Computed values

FePtCo6 (P4/mmm, no. 123), strained +1.8% in shear between [001] and [100] by MACE-MPA-0 (machine-learned potential) => energy relative to the unstrained cell 1.484 meV/atom, shear stress 2.245 GPa